Calculated properties

When NbSn2S5Se (space group #1) is calculated with optB88-vdW, the electronic DOS in a window of about ±0.4 eV centered on the Fermi energy is 0.266 states/eV per atom.

When a neutral Al vacancy (V_Al) in MgIrCuAl (space group #216) (32-atom simulation cell, with respect to the elemental phases) is calculated with HSE06 (remark: doubtful: it includes the strain energy of another functional's geometry), the formation enthalpy is 2.9 eV.

We ran HISS on a Cu substitutional on Zn (Cu_Zn) (next to 4 Ta and 8 Zn) in TaZn3 (space group #123) (1 of 24 replaced) and found that its electronic DOS in a window of about ±0.4 eV centered on the Fermi energy is 0.192 states/eV per atom.

When HgSe (mercury selenide) (space group #62) is calculated with mBJ (remark: doubtful), the effective mass of electrons is 0.61 m_0. In the lab, HgSe (F-43m) shows an electron mass of 0.03 m_e (density-of-states).

We ran PET-OMat-S (machine-learned potential) on a vanadium substitutional on Pt (site 2 of 2) in FePt3 (space group #123) (1 of 24 replaced) and found that its ΔE_sub is -1.1 eV.

We ran HSE06 on the (001) surface of LiO2 (lithium superoxide) (space group #205) (9.6 Å slab) and found that its EA is 4.3 eV.

When Fr2Ni3Te4 (space group #69) is calculated with HSE06, the effective mass of electrons is 0.59 m_0.

We ran mBEEF on Rb substituting for Ba in Ba2LaFeO6 (space group Fm-3m) (1 in 8) (remark: not the ground state) and found that its net spin magnetisation per cell is 13 Bohr magnetons and its largest single-site spin moment (m_max) is 2.500 Bohr magnetons.

When the (100) IrPtNi2Al4 surface (space group #107) (10.1 Å slab) is calculated with PBEsol, the electronic DOS in a window of about ±0.2 eV centered on the Fermi energy is 0.402 states/eV per atom.

When Mg substituting for Ga (next to 3 As and 1 P) in Ga2AlPAs2 (space group C2) (1 in 12) is calculated with r2SCAN+SOC, the calculated widest gap in the density of states around EF is 1.614 eV and the calculated ε(lowest unoccupied) − ε(highest occupied) is 0.000 eV.

When Hf6TiMnPd4 (space group #107) is calculated with PBEsol+DMFT (remark: not the ground state), the largest lasting magnetic moment of any d shell in the paramagnetic regime is 3.351 Bohr magnetons and the largest instantaneous d-shell magnetic moment is 3.562 Bohr magnetons.

We ran r²SCAN on NiTaO4 (space group I41md) and found that its formation energy per atom is -2.2 eV atom⁻¹.